| Compound | System | Method | Remark | Mean initial-state O 1s binding-energy shift (relative to the same atoms without the defect) [eV] |
|---|---|---|---|---|
| a-Ga-Zn-O (cation ratio Ga:Zn = 2:1) | 12 O atoms (those within 4 Å of the defect) at an O vacancy holding one H (charge +1; as H on metal; the missing O was bonded to 2 Ga and 2 Zn; nearest metals Zn at 1.9 Å, Ga at 1.9 Å, Zn at 2.4 Å, Ga at 2.4 Å and Zn at 3.4 Å) | r2SCAN meta-GGA | not checked against measurements; a learned potential made the glass; without the cell's charged background, about 0.2 eV higher per unit of positive charge | 0.20 |
| amorphous InGaZnO_x (In/Ga/Zn molar ratio 3/2/1) | 13 O atoms (those within 4 Å of the defect) at interstitial H (charge -1; as H on metal; nearest metals Zn at 1.7 Å, In at 1.8 Å, In at 2.6 Å, In at 3.3 Å and Ga at 3.7 Å) | r2SCAN meta-GGA | not checked against measurements; a learned potential made the glass; usually not the lowest form at this charge; without the cell's charged background, about 0.2 eV higher per unit of positive charge | -0.13 |
| amorphous InGaZnO_x (In/Ga/Zn molar ratio 2/1/3) | 20 non-hydroxyl O atoms (those within 4 Å of the defect) at an O vacancy holding two H (charge +2; as one H on metal and a hydroxyl; the missing O was bonded to 4 In; nearest metals In at 2.2 Å, In at 2.2 Å, In at 2.5 Å, Zn at 3.0 Å and In at 3.1 Å) | r2SCAN meta-GGA | not checked against measurements; a learned potential made the glass; includes a lasting rearrangement of the glass; without the cell's charged background, about 0.2 eV higher per unit of positive charge | 0.16 |
| amorphous InGaZnO_x (In/Ga/Zn molar ratio 1/3/2) | 15 O atoms (those within 4 Å of the defect) at an O vacancy (charge 0; the missing O was bonded to 1 In, 2 Ga and 1 Zn; nearest metals In at 1.6 Å, Ga at 2.0 Å, Zn at 2.1 Å, Ga at 2.2 Å and Zn at 3.6 Å) | r2SCAN meta-GGA | not checked against measurements; a learned potential made the glass | 0.06 |
| a-Ga-Zn-O (cation ratio Ga:Zn = 5:1) | 18 O atoms (those within 4 Å of the defect) at an O vacancy with one H 2.9 Å away (charge -1; as H on metal; the missing O was bonded to 3 Ga; the metals nearest to the vacant site are Ga at 1.6 Å, Ga at 1.6 Å, Ga at 2.1 Å, Ga at 3.4 Å and Ga at 3.4 Å) | r2SCAN meta-GGA | not checked against measurements; a learned potential made the glass; metals trap two of the electrons; without the cell's charged background, about 0.2 eV higher per unit of positive charge | -0.08 |
| amorphous In-Zn oxide (In:Zn = 2:1) | 11 O atoms (those within 4 Å of the defect) at an O vacancy holding one H (charge +1; as H on metal; the missing O was bonded to 4 In and 1 Zn; nearest metals Zn at 2.1 Å, In at 2.3 Å, In at 2.3 Å, In at 2.5 Å and In at 2.7 Å) | r2SCAN meta-GGA | not checked against measurements; a learned potential made the glass; without the cell's charged background, about 0.2 eV higher per unit of positive charge | 0.11 |
| amorphous In-Ga-Zn oxide (In:Ga:Zn = 1:3:6) | 11 O atoms (those within 4 Å of the defect) at an O vacancy (charge 0; the missing O was bonded to 1 Ga and 2 Zn; nearest metals Zn at 1.3 Å, Ga at 1.6 Å, Ga at 2.8 Å, Zn at 2.9 Å and Zn at 3.4 Å) | r2SCAN meta-GGA | not checked against measurements; a learned potential made the glass | 0.05 |
| a-In-Ga-O (cation ratio In:Ga = 3:1) | 12 O atoms (those within 4 Å of the defect) at an O vacancy holding one H (charge -1; as H on metal; the missing O was bonded to 3 In and 1 Ga; nearest metals In at 2.1 Å, In at 2.2 Å, Ga at 2.5 Å, In at 2.7 Å and In at 3.6 Å) | r2SCAN meta-GGA | not checked against measurements; a learned potential made the glass; it may ionize in a larger cell; metals trap two of the electrons, and in HSE06 such forms are almost never as stable as charge +1; without the cell's charged background, about 0.2 eV higher per unit of positive charge | 0.02 |